Computed values

Crystal & Method & Minimum bond length from adsorbed-species tantalum to surface nitrogen [Å] & Nearest-neighbor distance from adsorbate Ta to surface Ta [Å] & Minimum bond length from adsorbed-species nitrogen to surface tantalum [Å] & Intra-adsorbate Ta–Cl bond length [Å] & Intra-adsorbate Ta–N bond length [Å] & max. N-H bond length (adsorbate) [Å] \\
\hline
Ta(NH2)Cl adsorbed on the nitrogen-terminated (10-11) face of epsilon-phase TaN & rev-vdW-DF2 & 1.98 & 2.79 & 2.17 & 2.33 & 2.16 & 1.03 \\